Simulation summary

* orthorhombic KFeBr3 (#62): r²SCAN+U+rVV10 K rms displacement from equilibrium along a, ⟨u_a²⟩^(1/2), at 298 K 0.170 Å, rms vibrational amplitude of K in the b direction at 298 K 0.142 Å, r.m.s. amplitude of thermal vibration of K along the c-axis at T = 298 K 0.151 Å, Fe rms displacement from equilibrium along a, ⟨u_a²⟩^(1/2), at 298 K 0.130 Å, rms vibrational amplitude of Fe in the b direction at 298 K 0.117 Å, r.m.s. amplitude of thermal vibration of Fe along the c-axis at T = 298 K 0.126 Å